DFT results

HSE06+D3(BJ) run on 1T-platinum diselenide, +2.25% shear strain between [1-100] and [11-20] finished: density of states within about 0.2 eV of the Fermi level = 0.066 states/eV per atom